First-principles data

homogeneous gas reaction in which CuCl oxidatively adds GeH₄ to afford CuH(GeH₃)Cl | ωB97X-D3(BJ) (remark: a species has a lower, rearranged form; a species is a high-lying triplet, not what would really form) | Ge···H distance for the cleaved bond in the product: 3.93 Å | Mayer bond index for the cleaved Ge-H bond in the product: 0.02 | Cu-Ge distance in the product (new bond): 2.53 Å | Mayer bond order (MBO) of the newly formed Cu–Ge bond in the product: 0.48 | Cu-H distance in the product (new bond): 1.52 Å | Mayer bond order (MBO) of the newly formed Cu–H bond in the product: 0.77
homogeneous gas reaction in which Mo(CO)₅ oxidatively adds GeH₄ to afford MoH(GeH₃)(CO)₅ | ωB97X-D3(BJ) (remark: a species has a lower, rearranged form) | Ge···H distance for the cleaved bond in the product: 4.08 Å | Mayer bond index for the cleaved Ge-H bond in the product: 0.00 | Mo-Ge distance in the product (new bond): 2.65 Å | Mayer bond order (MBO) of the newly formed Mo–Ge bond in the product: 0.70 | Mo-H distance in the product (new bond): 1.73 Å | Mayer bond order (MBO) of the newly formed Mo–H bond in the product: 0.67
transition state in the aqueous cleavage of the Ge-H bond of GeH(SiH3)2-H (a cluster model of SiGe) by HF2⁻ with NH4⁺, 3 further explicit waters, etchant at 1 mol/L, its parts already together, direct path with no adduct; at this point: Ge-F forms, Ge-H breaks and H transfer | B3LYP-D4/C-PCM | Ge-H bond distance (bond to the leaving group): 1.851 Å | absolute value of the imaginary frequency: 532 cm^-1 | bond-forming Ge–F distance: 2.057 Å | angle between the forming bond and the leaving-group bond: 179 °